DFT results

When the (110) surface of intermetallic Ti2Pd2GaBi in I-42d (8.6 Å thick) is calculated with optB88-vdW, the workfunction is 4.10 eV.
When the (10-10) surface of intermetallic CaAg2Ga in R-3m (3.9 Å thick) is calculated with r2SCAN+D3(BJ), the workfunction is 3.25 eV.
We ran HSE on the (10-10) surface of intermetallic Zr2TiAl3 in P63/mmc (14.0 Å thick) and found that its workfunction is 3.87 eV.
We ran r2SCAN+SOC on the (10-10) surface of Ca3PtAl3Sn2 in P-62m (6.3 Å film) and found that its workfunction is 3.56 eV.
When Br at the Se position in a sheet of Sn2Te2Se (1 in every 7 substituted) is calculated with HSE, the workfunction is 4.92 eV.
We ran r²SCAN on the (110) surface of RuWO5 in Pmma (4.0 Å film) and found that its workfunction is 5.41 eV.
We ran optPBE-vdW on the (010) surface of CoGa2 in Fddd (8.7 Å film) and found that its workfunction is 4.70 eV.
When the (001) surface of Ti8Al in I4/mmm (5.9 Å film) is calculated with GGA-PBEsol, the workfunction is 3.92 eV.
We ran GGA-PBEsol on the (10-10) surface of intermetallic La2PdAl6 in P-3m1 (21.0 Å thick) and found that its workfunction is 3.17 eV.
We ran r²SCAN on the (11-20) surface of Ti4InGeC2 in P-6m2 (4.6 Å film) and found that its workfunction is 3.59 eV.
We ran WC on the (11-20) surface of aluminum niobium carbide AlNbC2 in R-3m (7.8 Å thick) and found that its workfunction is 4.46 eV.
We ran GGA-PBEsol on the (10-11) surface of intermetallic Mo2Al in P-3m1 (8.8 Å thick) and found that its workfunction is 4.01 eV.
When a (10-10) thin film of magnesium lanthanum germanide Mg6La2Ge3 (~7 Å thick, indexed on the ordered crystal's axes, outermost Ge replaced by Pb) is calculated with v2-sregTM, the workfunction is 3.82 eV.
We ran rev-vdW-DF2 on the (110) surface of intermetallic Sc4ZrPd5 in P4/mmm (9.1 Å thick) and found that its workfunction is 3.72 eV.
We ran HSE on the (11-20) surface of zirconium zinc gallium carbide Zr4ZnGaC2 in P-6m2 (4.9 Å thick) and found that its workfunction is 3.17 eV.
When a (010) film of Ru3Ga2Al (about 13 Å thick ({110} on the underlying cubic axes)) is calculated with GGA-PBEsol, the workfunction is 4.78 eV.
We ran r²SCAN on the (100) surface of intermetallic VPd7 in I4/mmm (3.9 Å thick) and found that its workfunction is 4.85 eV.
When the (110) surface of intermetallic V2FeNiSn2 in I-42d (4.1 Å thick) is calculated with GGA-PBEsol, the workfunction is 4.46 eV.
We ran HSE on a (001) film of RhPt2 (about 12 Å thick, with Pd for the outermost Pt) and found that its workfunction is 5.14 eV.
We ran r²SCAN on the (11-20) surface of intermetallic IrRhNi2Al4 in R-3m (4.2 Å thick) and found that its workfunction is 4.86 eV.
We ran HSE on the (100) surface of intermetallic Hf5NbIn2 in I4/mmm (10.8 Å thick) and found that its workfunction is 4.12 eV.
We ran GGA-PBEsol on the (100) surface of intermetallic Ta6VFe in I4/mmm (4.5 Å thick) and found that its workfunction is 4.62 eV.
When the (010) surface of Sr6GeN2 in C2/m (10.5 Å thick) is calculated with HSE12s, the workfunction is 2.52 eV.
When the (11-20) surface of LaAg2Zn in R-3m (11.4 Å film) is calculated with r²SCAN, the workfunction is 3.61 eV.
We ran r2SCAN+SOC on the (001) surface of intermetallic Nb2VAu2 in I4/mmm (22.8 Å thick) and found that its workfunction is 4.84 eV.
When the (11-20) surface of intermetallic FeCo3Pd2 in P3m1 (5.2 Å thick) is calculated with DFT-LDA, the workfunction is 4.64 eV.
We ran GGA-PBEsol on the (100) surface of intermetallic BaMgAuGa2 in Imm2 (6.7 Å thick) and found that its workfunction is 3.25 eV.
When the (100) surface of intermetallic NbW2Mo4 in I4mm (7.9 Å thick) is calculated with r²SCAN, the workfunction is 3.97 eV.
We ran GGA-PBEsol on the (110) surface of half-Heusler HfRhAs (10.6 Å thick) and found that its workfunction is 4.10 eV.
When the (110) surface of ScHfCuGa in F-43m (9.2 Å film) is calculated with rMS-RPBEl, the workfunction is 3.84 eV.
We ran GGA-PBEsol on the (100) surface of intermetallic Zr6PdIn in I4/mmm (4.4 Å thick) and found that its workfunction is 3.92 eV.
When the (10-10) surface of zirconium iridium arsenide ZrIrAs in P-62m (11.4 Å thick) is calculated with GGA-PBEsol, the workfunction is 3.72 eV.